Calculated properties

* beta-Bi2O3, fluorine at the oxygen position, 8e position (0.18, 0.21, 0.55), grown under conditions most conducive to this defect: r²SCAN with HSE06 band edges ΔEf(q = +1) with the Fermi energy at the VBM -2.21 eV, ΔEf(q = 0) with the Fermi energy at the VBM 0.46 eV